EAM (force field) predicts that Pd2Pb (P6_3/mmc) (-2% biaxial strain in the (0001) plane) has an E_strained − E_unstrained of 10.43 meV per atom and a mean biaxial stress (tension positive) of -4.477 GPa.
LDA gives hexaiodobenzene (periodobenzene) an average electron effective mass of 0.72 m0.